DFT results

VZr2N (P63/mmc) was studied in DFT-r2SCAN, where its DOS within ~0.2 eV of EF equals 0.585 states/eV per atom, its spin polarization near the Fermi level equals -2.71 % and its maximum local spin moment equals 1.666 Bohr magnetons.

FeMn2As2O9 (I4cm) was studied in DFT-r2SCAN, where its maximum local spin moment equals 4.430 Bohr magnetons.